Computed values

Within LDA, Zn2SeTe (I-42d) is found to have a θ_D from the mean sound velocity of 256.3 K.
Within PBEsol, TaCu₂Al (#99) is found to have a θ_D from the mean sound velocity of 361.3 K.
HfMo₂PtS₈ (#12) was studied in PBEsol, where its θ_D from the mean sound velocity equals 264.5 K.
MgZnAl (#107) was studied in PBEsol, where its θ_D from the mean sound velocity equals 355.6 K.